Al3GaSe6 (space group Cm), +1.5% biaxial strain in the (001) plane
functional: HSE06
mean atomic volume: 29 Å3/atom

chalcopyrite zinc silicon phosphide, biaxially strained by +1.6% in the (001) plane, cell otherwise fixed
functional: TASK
electron effective mass m*: 0.37 m_0
experimental value: unstrained ZnSiP2 (I-42d): electron mass = 0.11 m_e